Computed values

ωB97X-D3(BJ) run on the gas-phase ligand exchange SiBr4 + BCl3 → SiBr3Cl + BBrCl2 finished: molar activation entropy from infinitely separated reactants along the singlet reaction path at 1 bar and 298 K = -168.3 J/(mol K), ZPE contribution to ΔH‡ relative to the separated reactants on the singlet surface = 1.0 kJ/mol
LAK on r2SCAN geometries run on amorphous In-Ga mixed oxide with a molar In-to-Ga ratio of 3:1, In atom (bonded to 5 O; to 6 O without the defect; 3.59 Å from the defect) at an O vacancy with one H 2.3 Å away (charge -1; as H on metal; the missing O was bonded to 4 In; the metals nearest to the vacant site are Ga at 1.6 Å, In at 2.2 Å, In at 2.3 Å, In at 2.6 Å and In at 3.7 Å) (remark: such values missed their lab check, which had only other elements; a learned potential made the glass; it may ionize in a larger cell; metals trap two of the electrons, and in HSE06 such forms are almost never as stable as charge +1) finished: QCC C_Q for In-115 = 330 MHz
r²SCAN run on amorphous In-Ga-Zn-O (In:Ga:Zn = 3:1:2), Ga atom (bonded to 5 O; 3.64 Å from the defect) at an O vacancy holding two H (charge 0; as two H on metals; the missing O was bonded to 1 In and 2 Zn; nearest metals Zn at 2.0 Å, In at 2.0 Å, Zn at 2.3 Å, In at 3.2 Å and Ga at 3.5 Å) (remark: not checked against measurements; a learned potential made the glass; with the core hole its sign may differ) finished: Ga 1s XPS binding energy shift (initial-state approximation) referenced to the mean of all Ga sites in the defect-free film = -0.37 eV, change in the atom's initial-state Ga 1s binding energy on introducing the defect = -0.14 eV
HSE run on hexagonal La2O3 (space group P-3m1), interstitial Ta finished: shortest Ta–O separation, defect charge 0 = 2.26 Å, shortest Ta–O separation, defect charge -1 = 2.28 Å